Calculated properties

Q: What does r2SCAN give for polar orthorhombic (Pca21) ZrO2 with Ga on 6.25% of the cation sites and Nb on 6.25% of the cation sites (stress-free, one quasi-random Zr28Ga2Nb2O64 cell)?
A: The mean static dielectric constant at fixed strain is 27.8, the εa at fixed strain (static, long axis) is 21.5, the static dielectric constant along b at fixed strain is 30.5 and the ε33^S (static, polar axis c) is 31.4.

Task: estimate the r2SCAN result for tetragonal ZrO2 in P42/nmc with Ge on 12.5% of cation sites, dopants filling adjacent cation planes in sequence, normal to c of the polar phase (stress-free, Zr28Ge4O64 cell) (remark: the same calculation in r2SCAN+rVV10 missed its lab check; the tetragonal cell is distorted, and is tetragonal only on average).
Answer: mean static dielectric constant at fixed strain 36.6, lowest principal static dielectric constant at constant strain 18.7, second-largest principal static permittivity at constant strain 42.9 and ε_max^S (static, largest principal value) 48.3

Q: What does r²SCAN+rVV10 give for polar orthorhombic (Pca21) Hf0.5Zr0.5O2 ((011) film at +3% biaxial strain, one quasi-random Hf16Zr16O64 cell) (remark: not checked against measurements)?
A: The mean static dielectric constant at fixed strain is 27.0, the low-frequency dielectric constant along the growth direction at constant strain is 27.1, the mean optical dielectric constant is 4.87, the εa at fixed strain (static, long axis) is 21.9, the static dielectric constant along b at fixed strain is 28.8 and the ε33^S (static, polar axis c) is 30.2.

Q: What does PBEsol give for Dy-doped tetragonal (P42/nmc) HfO2 with Dy on 12.5% of cation sites and compensating vacancies on 3.12% of O sites (stress-free, one quasi-random Hf28Dy4O62 cell) (remark: the same calculation in r2SCAN+rVV10 missed its lab check; the tetragonal cell is distorted, and is tetragonal only on average; the cell is held, and may deform if free)?
A: The mean static dielectric constant at fixed strain is 30.8, the lowest principal static dielectric constant at constant strain is 28.1, the second-largest principal static permittivity at constant strain is 31.2 and the ε_max^S (static, largest principal value) is 33.0.

Task: estimate the r²SCAN+rVV10 with PBEsol's Born charges and ε∞ result for rutile-phase TiO2 ((100) film at +2% biaxial strain, space group Pnn2, the ideal rutile cell's axes, single domain at 0 K and fixed strain) (remark: this method missed its lab check; functionals disagree on how polar it is; the cell is polar, so this may be a frozen ferroelectric's response; undoped rutile TiO2 comes out much too soft).
Answer: mean static relative permittivity 341, static k value in the film thickness direction 229, static relative permittivity along the a axis 229, static dielectric tensor component εbb 450 and static permittivity parallel to the c axis 342

Task: estimate the HSE06 result for the polar Pca2₁ phase of HfO2 with 3.12 cat.% La and F on 1.56% of anion sites (stress-free, one quasi-random Hf31LaO63F cell).
Answer: mean static dielectric constant at fixed strain 21.2, εa at fixed strain (static, long axis) 18.8, static dielectric constant along b at fixed strain 22.8 and ε33^S (static, polar axis c) 21.9

Task: estimate the LDA result for titanium-doped tetragonal-phase ZrO2 (P42/nmc), doping level 12.5% of cation sites (clamped to the polar phase's (111) plane at 0% biaxial strain, in its own lowest orientation, one quasi-random Zr28Ti4O64 cell) (remark: the same calculation in r2SCAN+rVV10 missed its lab check).
Answer: mean static dielectric constant at fixed strain 49.1, clamped static out-of-plane κ for a fourfold axis about 55° to the film normal 46.8, lowest principal static dielectric constant at constant strain 21.0, second-largest principal static permittivity at constant strain 60.2 and ε_max^S (static, largest principal value) 66.1

Task: estimate the r²SCAN+rVV10 with PBEsol's Born charges and ε∞ result for Sc/Sb co-substituted anatase TiO2 with 2 Sc and 2 Sb on the Ti sublattice per 8 f.u. (lowest arrangement found, stress-free, space group P2221, the ideal anatase cell's axes a ≤ b, single domain at 0 K and fixed strain) (remark: this method missed its lab check).
Answer: mean static relative permittivity 19.0, static relative permittivity along the a axis 19.7, static dielectric tensor component εbb 19.7 and static permittivity parallel to the c axis 17.6

Q: What does PBEsol give for HfO2:Sm (12.5 cat%) in the monoclinic P21/c phase with compensating V_O on 3.12% of sites (stress-free, one quasi-random Hf28Sm4O62 cell)?
A: The mean static dielectric constant at fixed strain is 18.4, the lowest principal static dielectric constant at constant strain is 15.8, the second-largest principal static permittivity at constant strain is 18.9 and the ε_max^S (static, largest principal value) is 20.6.

Task: estimate the LDA result for Sr-doped tetragonal (P42/nmc) Hf0.5Zr0.5O2 with Sr on 3.12% of cation sites and compensating vacancies on 1.56% of O sites (clamped to the polar phase's (001) plane at +1% biaxial strain, in its own lowest orientation, one quasi-random Zr16Hf15SrO63 cell) (remark: the same calculation in r2SCAN+rVV10 missed its lab check; the tetragonal cell is distorted, and is tetragonal only on average).
Answer: mean static dielectric constant at fixed strain 32.4, ε⊥ at constant strain (4-fold axis in-plane) 42.1, lowest principal static dielectric constant at constant strain 19.8, second-largest principal static permittivity at constant strain 34.8 and ε_max^S (static, largest principal value) 42.5

Q: What does r²SCAN+rVV10 give for ZrO2 with the monoclinic P21/c structure and 6.25% cationic substitution by Ce (clamped to the polar phase's (111) plane at -3% biaxial strain, in its own lowest orientation, one quasi-random Zr30Ce2O64 cell) (remark: not checked against measurements)?
A: The mean static dielectric constant at fixed strain is 21.4, the clamped static ε⊥, with the long axis at approx. 55° and the twofold axis at approx. 55° to the film normal and the normal within its acute angle is 23.0, the mean optical dielectric constant is 5.08, the lowest principal static dielectric constant at constant strain is 17.0, the second-largest principal static permittivity at constant strain is 21.7 and the ε_max^S (static, largest principal value) is 25.5.

Task: estimate the r²SCAN+rVV10 result for polar orthorhombic (Pca21) HfO2 with Ca on 3.12% of the cation sites and compensating vacancies on 1.56% of the O sites ((001) film at 0% biaxial strain, one quasi-random Hf31CaO63 cell) (remark: not checked against measurements).
Answer: mean static dielectric constant at fixed strain 20.8, low-frequency dielectric constant along the growth direction at constant strain 21.7, mean optical dielectric constant 4.67, εa at fixed strain (static, long axis) 18.7, static dielectric constant along b at fixed strain 22.1 and ε33^S (static, polar axis c) 21.7

Q: What does LDA give for Ba-doped tetragonal (P42/nmc) Hf0.5Zr0.5O2 with Ba on 3.12% of cation sites and compensating vacancies on 1.56% of O sites (clamped to the polar phase's (001) plane at -2% biaxial strain, in its own lowest orientation, one quasi-random Zr16Hf15BaO63 cell) (remark: the same calculation in r2SCAN+rVV10 missed its lab check; the tetragonal cell is distorted, and is tetragonal only on average)?
A: The mean static dielectric constant at fixed strain is 31.1, the out-of-plane static k value at fixed strain (4-fold axis perpendicular to the film plane) is 27.2, the lowest principal static dielectric constant at constant strain is 25.9, the second-largest principal static permittivity at constant strain is 30.7 and the ε_max^S (static, largest principal value) is 36.5.

Task: estimate the r2SCAN result for oxygen-deficient tetragonal Hf0.5Zr0.5O2 (P42/nmc), 1.56% of O sites vacant with no charge compensation (stress-free, one quasi-random Hf16Zr16O63 cell) (remark: the same calculation in r2SCAN+rVV10 missed its lab check; functionals disagree widely).
Answer: mean static dielectric constant at fixed strain 78.0, lowest principal static dielectric constant at constant strain 17.7, second-largest principal static permittivity at constant strain 107.2 and ε_max^S (static, largest principal value) 109.2

Task: estimate the r²SCAN+rVV10 result for tetragonal (P42/nmc) ZrO2 with Al on 6.25% of the cation sites and Ta on 6.25% of the cation sites (clamped to the polar phase's (001) plane at 0% biaxial strain, in its own lowest orientation, one quasi-random Zr28Al2Ta2O64 cell) (remark: this method missed its lab check; the tetragonal cell is distorted, and is tetragonal only on average).
Answer: mean static dielectric constant at fixed strain 38.4, ε⊥ at constant strain (4-fold axis in-plane) 47.6, lowest principal static dielectric constant at constant strain 18.4, second-largest principal static permittivity at constant strain 44.7 and ε_max^S (static, largest principal value) 52.2

Task: estimate the HSE06 result for tetragonal (P42/nmc) HfO2 with Eu on 12.5% of the cation sites and compensating vacancies on 3.12% of the O sites (stress-free, one quasi-random Hf28Eu4O62 cell) (remark: the same calculation in r2SCAN+rVV10 missed its lab check; the tetragonal cell is distorted, and is tetragonal only on average).
Answer: mean static dielectric constant at fixed strain 29.4, lowest principal static dielectric constant at constant strain 26.4, second-largest principal static permittivity at constant strain 27.4 and ε_max^S (static, largest principal value) 34.6

Q: What does r²SCAN+rVV10 give for monoclinic (P21/c) HfO2 with La on 6.25% of the cation sites, Al on 6.25% of the cation sites and compensating vacancies on 3.12% of the O sites (stress-free, one quasi-random Hf28La2Al2O62 cell) (remark: linear only in small fields)?
A: The mean static dielectric constant at fixed strain is 20.8, the lowest principal static dielectric constant at constant strain is 16.6, the second-largest principal static permittivity at constant strain is 19.7 and the ε_max^S (static, largest principal value) is 26.2.

Task: estimate the r2SCAN result for polar orthorhombic (Pca21) ZrO2 with Ti on 6.25% of the cation sites ((001) film at +1% biaxial strain, one quasi-random Zr30Ti2O64 cell) (remark: not checked against measurements).
Answer: mean static dielectric constant at fixed strain 29.3, low-frequency dielectric constant along the growth direction at constant strain 32.1, mean optical dielectric constant 5.11, εa at fixed strain (static, long axis) 23.0, static dielectric constant along b at fixed strain 32.8 and ε33^S (static, polar axis c) 32.1

Task: estimate the PBEsol result for HfO2 with the monoclinic P21/c structure and 12.5% cationic substitution by Ce (clamped to the polar phase's (111) plane at 0% biaxial strain, in its own lowest orientation, one quasi-random Hf28Ce4O64 cell) (remark: not checked against measurements; the monoclinic phase is strongly distorted).
Answer: mean static dielectric constant at fixed strain 36.4, clamped static ε⊥, with the long axis at approx. 55° and the twofold axis at approx. 55° to the film normal and the normal within its acute angle 28.5, mean optical dielectric constant 5.30, lowest principal static dielectric constant at constant strain 19.2, second-largest principal static permittivity at constant strain 26.4 and ε_max^S (static, largest principal value) 63.5

Q: What does r2SCAN give for polar orthorhombic (Pca21) Hf0.5Zr0.5O2 with Al on 6.25% of the cation sites and Ta on 6.25% of the cation sites (stress-free, one quasi-random Hf14Zr14Al2Ta2O64 cell)?
A: The mean static dielectric constant at fixed strain is 24.8, the εa at fixed strain (static, long axis) is 20.1, the static dielectric constant along b at fixed strain is 27.2 and the ε33^S (static, polar axis c) is 27.0.

Q: What does PBEsol give for the polar Pca2₁ phase of HfO2 with 6.25 cat.% Gd and F on 3.12% of anion sites (stress-free, one quasi-random Hf30Gd2O62F2 cell)?
A: The mean static dielectric constant at fixed strain is 22.1, the εa at fixed strain (static, long axis) is 19.5, the static dielectric constant along b at fixed strain is 24.2 and the ε33^S (static, polar axis c) is 22.6.

Task: estimate the PBEsol result for a NaCl-type SrO–BaO superlattice with (110) orientation (2 and 1 cation planes in turn, stress-free, space group Immm, pseudocubic axes a ≤ b, single domain at 0 K and fixed strain) (remark: not checked against measurements).
Answer: mean static relative permittivity 36.6, cross-plane static dielectric constant κ 29.7, static relative permittivity along the a axis 37.1, static dielectric tensor component εbb 37.1 and static permittivity parallel to the c axis 35.6

Q: What does r2SCAN give for monoclinic (P21/c) ZrO2 with La on 12.5% of the cation sites and compensating vacancies on 3.12% of the O sites, with the dopants filling adjacent cation planes in turn, normal to the polar phase's a axis (stress-free, Zr28La4O62 cell)?
A: The mean static dielectric constant at fixed strain is 22.1, the lowest principal static dielectric constant at constant strain is 18.3, the second-largest principal static permittivity at constant strain is 23.0 and the ε_max^S (static, largest principal value) is 24.9.

Q: What does PBEsol give for tetragonal (P42/nmc) Hf0.5Zr0.5O2 with Ca on 3.12% of the cation sites and compensating vacancies on 1.56% of the O sites (stress-free, one quasi-random Zr16Hf15CaO63 cell) (remark: the same calculation in r2SCAN+rVV10 missed its lab check)?
A: The mean static dielectric constant at fixed strain is 61.8, the lowest principal static dielectric constant at constant strain is 20.9, the second-largest principal static permittivity at constant strain is 68.8 and the ε_max^S (static, largest principal value) is 95.8.